{"formula": "orthorhombic Na4Hg2SbAs", "sg": "Amm2", "xc": "PBE", "DOS near EF (about ±0.2 eV) [states/eV per atom]": 0.330}